First-principles data

## AlSb in F-43m, interstitial Cr (Cr_i), in the growth that favours it most, with chemical potentials relative to the elements of -0.13 eV for Cr
r2SCAN+rVV10 with HSE06 band edges results
remark: a lower state may be missing; the defect may not keep this charge in a larger cell; not checked against measurements
E_f(q = +3, EF = E_VBM): 1.71 eV
E_f(q = -2, EF = E_VBM): 6.29 eV

## Aurivillius-phase SrBi2Ta2O9 in Cmc21, Cd incorporated on the Bi sublattice (Cd_Bi), in the growth that favours it most, with chemical potentials relative to the elements of -1.42 eV for Cd and -1.73 eV for Bi
r2SCAN with HSE06 band edges results
remark: not checked against measurements
E_f(q = -1, EF = E_VBM): 2.65 eV
formation energy for EF in the middle of the band gap: 0.77 eV

## rhombohedral Sb2Te3 in R-3m, Mo incorporated on the Sb sublattice (Mo_Sb), in the growth that favours it most, with chemical potentials relative to the elements of -0.48 eV for Mo and 0 eV for Sb
r2SCAN+rVV10 with HSE06 band edges results
remark: an unsure finite-size correction; a lower state may be missing; the defect may not keep this charge in a larger cell; not checked against measurements
E_f(q = -3, EF = E_VBM): 3.06 eV

## wurtzite GaN in P63mc, Mn on Ga's site, in the growth that favours it most, with chemical potentials relative to the elements of -0.39 eV for Mn and -0.27 eV for Ga
r2SCAN with HSE06 band edges results
remark: not checked against measurements
E_f(q = +2, EF = E_VBM): -0.84 eV
E_f(q = +1, EF = E_VBM): 0.08 eV
E_f(q = 0, EF = E_VBM): 1.44 eV
E_f(q = -1, EF = E_VBM): 3.40 eV
formation energy for EF in the middle of the band gap: 1.44 eV

## bixbyite In2O3 in Ia-3, S incorporated on the O sublattice (S_O), with the pure elements as reservoirs
hybrid DFT (HSE06) results
remark: an unsure finite-size correction; not checked against measurements
E_f(q = +6, EF = E_VBM): -4.10 eV

## wurtzite BeO in P63mc, Si on Be's site, in the growth that favours it most, with chemical potentials relative to the elements of 0 eV for Si and -1.37 eV for Be
r2SCAN with HSE06 band edges results
remark: an unsure finite-size correction; not checked against measurements
E_f(q = +2, EF = E_VBM): -6.66 eV
E_f(q = -3, EF = E_VBM): 30.73 eV
formation energy for EF in the middle of the band gap: 2.91 eV

## α-AlF3, Ga incorporated on the Al sublattice (Ga_Al), in the growth that favours it most, with chemical potentials relative to the elements of 0 eV for Ga and -3.87 eV for Al
r2SCAN with HSE06 band edges results
remark: an unsure finite-size correction; not checked against measurements
E_f(q = -2, EF = E_VBM): 19.27 eV

## ferroelectric LiNbO3 in R3c, In on Li's site, in the growth that favours it most, with chemical potentials relative to the elements of 0 eV for In and -2.17 eV for Li
r2SCAN with HSE06 band edges results
remark: not checked against measurements
E_f(q = +2, EF = E_VBM): -6.84 eV
formation energy for EF in the middle of the band gap: -1.81 eV